First-principles data

With r2SCAN meta-GGA, we obtain for Sc2Pd2Al (space group C2/c, #15) an interband imaginary permittivity ε″ at 0.5 eV of 91, an interband imaginary permittivity ε″ at 0.75 eV of 55, an interband imaginary permittivity ε″ at 1 eV of 41, an interband imaginary permittivity ε″ at 1.25 eV of 32, an interband imaginary permittivity ε″ at 1.5 eV of 23 and an interband imaginary permittivity ε″ at 2 eV of 13.

With r2SCAN meta-GGA, we obtain for Sc2Mg3Ag3 (space group R3m, #160) an interband imaginary permittivity ε″ at 0.5 eV of 83, an interband imaginary permittivity ε″ at 0.75 eV of 47, an interband imaginary permittivity ε″ at 1 eV of 30, an interband imaginary permittivity ε″ at 1.25 eV of 18, an interband imaginary permittivity ε″ at 1.5 eV of 11 and an interband imaginary permittivity ε″ at 2 eV of 11.

With r2SCAN meta-GGA, we obtain for CsCl-type YCu an interband imaginary permittivity ε″ at 0.5 eV of 42, an interband imaginary permittivity ε″ at 0.75 eV of 47, an interband imaginary permittivity ε″ at 1 eV of 36, an interband imaginary permittivity ε″ at 1.25 eV of 13, an interband imaginary permittivity ε″ at 1.5 eV of 6.9 and an interband imaginary permittivity ε″ at 2 eV of 5.0.

With r2SCAN meta-GGA, we obtain for Cu12ZnAl3 (space group P4/mmm) an interband imaginary permittivity ε″ at 3 eV of 11 and an interband imaginary permittivity ε″ at 5 eV of 6.4.

Calculations on chromium diselenide (space group P-3m1, #164) with r²SCAN+rVV10 yield an interband imaginary permittivity ε″ at 3 eV of 10 and an interband imaginary permittivity ε″ at 5 eV of 7.9.

Calculations on PrCrGe3 (space group P6_3/mmc, #194) with r2SCAN meta-GGA yield an interband imaginary permittivity ε″ at 0.5 eV of 38, an interband imaginary permittivity ε″ at 0.75 eV of 27, an interband imaginary permittivity ε″ at 1 eV of 25, an interband imaginary permittivity ε″ at 1.25 eV of 23, an interband imaginary permittivity ε″ at 1.5 eV of 27 and an interband imaginary permittivity ε″ at 2 eV of 27.

Calculations on VMnB4 (space group P6/mmm) with r2SCAN meta-GGA yield an interband imaginary permittivity ε″ at 0.5 eV of 40, an interband imaginary permittivity ε″ at 0.75 eV of 46, an interband imaginary permittivity ε″ at 1 eV of 38, an interband imaginary permittivity ε″ at 1.25 eV of 34, an interband imaginary permittivity ε″ at 1.5 eV of 27 and an interband imaginary permittivity ε″ at 2 eV of 19.

With r²SCAN+rVV10, we obtain for In3Bi (space group P4/mmm, #123) an interband imaginary permittivity ε″ at 3 eV of 12 and an interband imaginary permittivity ε″ at 5 eV of 1.8.